formula & space group & system & method & result \\
\hline
HfNbSSeTe2 & - & free-standing 2D crystal & r2SCAN+SOC & calculated energy gap 0.00 eV \\
Ag9InSbSn & P4mm, no. 99 & ε = +2.4% along [110], all other strain components zero & DFT (PBE) & density of states N(E) averaged over approximately EF ± 0.4 eV 0.320 states/eV per atom; energy difference ΔE with respect to the unstrained lattice 3.736 meV atom⁻¹; uniaxial stress σ (positive in tension) 2.492 GPa \\